* an O vacancy with added S near the interface of amorphous HfO2 on amorphous In2O3, 1.0 Å into the amorphous HfO2 from interface 1: HISS (remark: one site in one model; a lower structure may be missing; not checked against measurements) passivation reaction energy (negative if exothermic) exchanging atoms with orthorhombic S8 (Fermi level at mid-gap of amorphous In2O3) -0.31 eV, passivation reaction energy (negative if exothermic) from H2S, releasing H2 (Fermi level at mid-gap of amorphous In2O3) 0.18 eV